Calculated properties

We ran r²SCAN on tetragonal TiCoIr2 (P4/mmm) and found that its ωp is 4.62 eV, its root-mean-square Fermi velocity is 3.89 ×10⁵ m/s, its resistivity–mean free path product (ρλ) is 10.1 ×10⁻¹⁶ Ω m², its lowest plasma frequency ωp is 4.49 eV, its largest principal plasma frequency is 4.88 eV and its resistivity scaling figure of merit ρλ for the best axis is 8.99 ×10⁻¹⁶ Ω m².
We ran r²SCAN on monoclinic Zr2Ti4C3As3 (C2/c) and found that its ωp is 3.45 eV, its root-mean-square Fermi velocity is 3.01 ×10⁵ m/s, its resistivity–mean free path product (ρλ) is 13.7 ×10⁻¹⁶ Ω m², its lowest plasma frequency ωp is 3.13 eV, its largest principal plasma frequency is 3.61 eV and its resistivity scaling figure of merit ρλ for the best axis is 13.1 ×10⁻¹⁶ Ω m².
When orthorhombic AgNiPtO4 (Imma) is calculated with r²SCAN+U, the ωp is 1.01 eV, the root-mean-square Fermi velocity is 1.37 ×10⁵ m/s, the resistivity–mean free path product (ρλ) is 74.3 ×10⁻¹⁶ Ω m², the lowest plasma frequency ωp is 0.65 eV, the largest principal plasma frequency is 1.34 eV and the resistivity scaling figure of merit ρλ for the best axis is 48.2 ×10⁻¹⁶ Ω m².
When tetragonal VPd9Ga2 (P4/mmm) is calculated with r²SCAN, the ωp is 2.97 eV, the root-mean-square Fermi velocity is 2.67 ×10⁵ m/s, the resistivity–mean free path product (ρλ) is 16.4 ×10⁻¹⁶ Ω m², the lowest plasma frequency ωp is 2.20 eV, the largest principal plasma frequency is 3.29 eV and the resistivity scaling figure of merit ρλ for the best axis is 13.6 ×10⁻¹⁶ Ω m².